DFT results

| Compound | Space group | System | Method | Calculated bandgap [eV] |
|---|---|---|---|---|
| ordered Mg0.2Cd0.8S0.2Te0.8 | I-4m2, tetragonal | - | vdW-DF-C09 | 0.96 |
| Mo2NbSiN2 | P4mm, tetragonal | - | r²SCAN | 0.00 |
| C20H17ClN2O4 | P1, triclinic | at 4 gigapascals | SCAN | 3.32 |
| MnPtZn2 | I4/mmm | at 3 GPa | HISS | 0.00 |